Simulation summary

crystal	system	theory	remark	stable charge state throughout the Ge band gap [e]
a Ge dangling bond (backed by three Ge) near the interface of GeO2 on Ge(110)	0.7 Å into the Ge from interface 2	r2SCAN	one site in one model; shallow levels aren't counted	-1